First-principles data

formula & symmetry & case & functional & remark & E$_{vac}$ − E$_{VBM}$ [eV] \\
\hline
tetragonal BaAl$_2$S$_4$(100) slab & I422 & 7.7 Å film & BEEF-vdW & - & 6.56 \\
InGa3N2As2 & Cm & (010) surface, 5.4 Å film & HSE03 & - & 5.23 \\
monoclinic BiNbO$_4$(010) slab & C2/c & 16.8 Å film & HISS+SOC & - & 8.73 \\
tetragonal ordered InP$_{0.4}$As$_{0.6}$(100) slab & I$\bar{4}$m2 & 8.5 Å film & HISS & - & 5.64 \\
tetragonal Sr$_2$Ca$_2$Bi$_2$S(100) slab & I4/mmm & 10.3 Å film & DFT (PBEsol) & - & 3.21 \\
MgZnTe2 & Pnma & (100) surface, 11.2 Å film & HLE16 & - & 6.71 \\
Sb2OS2 & Cmc21 & (110) surface, 7.4 Å film & HSEsol & - & 6.39 \\
orthorhombic CuPdBiSe$_3$(001) slab & P2$_1$2$_1$2$_1$ & 20.0 Å film & hybrid DFT (HSE06) & - & 5.55 \\
tetragonal Li$_2$BaSiTe$_4$(100) slab & I$\bar{4}$2m & 3.7 Å film & DFT (r2SCAN) & - & 5.50 \\
trigonal CdCo$_2$F$_6$(10$\bar{1}$0) slab & P$\bar{3}$1m & 17.9 Å film & r2SCAN+rVV10 & doubtful: the cells may be in different spin or electronic states, so their differences needn't come from the stated change & 5.22 \\
LaCoO3 & Pnma & (100) surface, 5.3 Å film & DFT (PBEsol) & - & 4.37 \\
monoclinic Ba$_2$NbN$_3$(001) slab & C2/c & 6.6 Å film & DFT (r2SCAN) & - & 3.52 \\
rhombohedral CaLa$_2$ZrO$_6$(10$\bar{1}$0) slab & R$\bar{3}$ & 6.9 Å film & DFT (r2SCAN) & - & 5.19 \\
RbCaCl3 & I4/mcm & (100) surface, 11.0 Å film & hybrid DFT (HSE06) & - & 7.94 \\
tetragonal Pb$_3$Sn$_2$S$_3$Se$_2$(100) slab & I4mm & 8.4 Å film & DFT (r2SCAN) & - & 4.60 \\
tetragonal perovskite CsSrCl$_3$(100) slab & - & 15.5 Å film & hybrid DFT (HSE06) & - & 7.71 \\